First-principles data

When a neutral Si vacancy (next to 2 Ge, 1 Si and 1 Sn) in Si4Ge3Sn [Amm2] (32-atom cell, from the pure elements) is calculated with PET-MAD-S 1.6 (machine-learned potential), the E_form is 1.77 eV. We ran vdW-DF-cx on substitutional indium on the hafnium site in La2Hf3O9 [I23] (1 out of 6) and found that its total spin moment m_s of the cell is 1 μ_B and its largest local spin magnetic moment μ_spin is 0.416 μ_B. We ran r2SCAN+rVV10 on substitutional antimony on the manganese site in Na2MnGeO4 [Pc] (1 out of 4) (remark: doubtful: it includes the strain energy of another functional's geometry) and found that its substitutional energy is 4.02 eV. We ran HSE06 hybrid DFT on substitutional selenium on the sulfur site (5-fold site) in In3S4 [P-1] (1 out of 20) and found that its substitutional energy is 0.04 eV. When the (100) surface of In2AlN3 [I-4m2] (6.7 Å film) is calculated with DFT-LDA, the valence band maximum below the vacuum level is 5.55 eV. We ran HSE06+D3(BJ) on substitutional lead on the indium site in ordered In0.5Ga0.5Se0.5Te0.5 [P6_3mc] (1 out of 8) (remark: doubtful) and found that its total spin moment m_s of the cell is 0.500 μ_B and its largest local spin magnetic moment μ_spin is 0.086 μ_B. When the (0001) face of Fe6Ga [R-3m] (t_film = 11.4 Å) is calculated with r2SCAN meta-GGA, the net magnetization is 2.30 μB per atom. When substitutional sodium on the silicon site in MnFe2Si [Fm-3m] (1 out of 8) is calculated with r2SCAN meta-GGA, the electronic DOS in a window of about ±0.4 eV centered on the Fermi energy is 1.082 states/eV per atom, the spin polarization P close to the Fermi level is -2.46 %, the total spin moment m_s of the cell is 41.19 μ_B and the largest local spin magnetic moment μ_spin is 2.343 μ_B. We ran MACE-MPA-0 (machine-learned potential) on TaTi4Pt3 [Cmmm] (remark: doubtful: it relaxed to a cell whose proportions differ from the given one's by over 8%) and found that its Γ-point frequency of the computational cell's topmost phonon branch is 226.1 cm^-1 and its E_mix (ref. Ta5Pt3 and Ti5Pt3, both Cmmm) is -11.21 meV per atom. When AcLaTl2Te4 [P2/m] is calculated with HSE06 hybrid DFT, the average distance from Te to its 6 nearest neighbors is 3.412 Å. When the (010) face of NbCrTe5 [P2_1/m] (t_film = 7.6 Å) is calculated with PET-OMat-S (machine-learned potential), the surface energy σ is 0.52 J m-2. When CsCuZnSe2 [Cmme] is calculated with r2SCAN+rVV10, the ΔH_f is -0.85 eV per atom. We ran r2SCAN+rVV10 on a neutral F interstitial in NaFeAlH6 [P312] (72-atom cell, from the pure elements) and found that its E_form is -3.30 eV. When a neutral missing oxygen atom (next to 2 Cr and 4 Mg) in Mg6VCrO8 [P4/mmm] (32-atom supercell) is calculated with HSE06 hybrid DFT, the electronic DOS in a window of about ±0.4 eV centered on the Fermi energy is 0.007 states/eV per atom, the total spin moment m_s of the cell is 2 μ_B and the largest local spin magnetic moment μ_spin is 3.326 μ_B. When substitutional tantalum on the molybdenum site in gamma-MoC [P-6m2] (1 out of 18) is calculated with AM05, the electronic DOS in a window of about ±0.4 eV centered on the Fermi energy is 0.263 states/eV per atom. We ran MS-PBEl on the (001) face of Ni3Si4 [C2/m] (t_film = 4.5 Å) and found that its work function φ is 4.48 eV.